vdW-DF2 gives tetragonal Y4InTe2S (space group #139) a calculated bandgap of 0.00 eV.